First-principles data

Task: estimate the r2SCAN, for its lowest face result for Sc<sub>4</sub>AsS<sub>2</sub> (Cmcm).
Answer: surface energy γ 0.90 J/m² and work function 3.14 eV

Q: What does the study of doping limits (r2SCAN+rVV10, against HSE06's band edges) give for ordered Ga<sub>0.5</sub>Al<sub>0.5</sub>Sb (P-4m2)?
A: The p-type dopability limit above the valence band edge is -0.65 eV and the E<sub>C</sub> − E<sub>F</sub> at the n-type doping limit is -0.25 eV.